DFT results

BiPuLi [Pnma]; r2SCAN meta-GGA; E_form: -0.71 eV atom⁻¹
LiInC2O6 [R-3]; r2SCAN meta-GGA; E_form: -1.75 eV atom⁻¹
PaScTc2 [Fm-3m]; r2SCAN meta-GGA; E_form: -0.36 eV atom⁻¹
Ga3ZnTh2 [Fmmm]; r2SCAN meta-GGA; E_form: -0.66 eV atom⁻¹